First-principles data

| crystal | symmetry | method | remark | energy of mixing from Fe5Rh3 and Fe5Co3 in the Im-3m structure [meV/atom] |
|---|---|---|---|---|
| Fe5CoRh2 | I4/mmm | TM | doubtful: it includes the strain energy of another functional's geometry | 19.48 |